DFT (r2SCAN) run on Li3Rh2Al4 intermetallic (P-3m1) finished: average Bader volume per Li atom = 3.2 Å3, average Bader volume per Rh atom = 34.2 Å3, average Bader volume per Al atom = 11.4 Å3
DFT (r2SCAN) run on Y3Zn9Ga2 intermetallic (Immm) finished: average Bader volume per Y atom = 16.0 Å3, average Bader volume per Zn atom = 17.9 Å3, average Bader volume per Ga atom = 19.2 Å3